Simulation summary

Q: What does DFT-r2SCAN give for TiCo (Pnma)?
A: The density of states within about 0.2 eV of the Fermi level is 0.854 states/eV per atom.

Q: What does DFT-PBEsol give for LuCuO3 (Pm-3m)?
A: The volume is 10.3 Å³ per atom.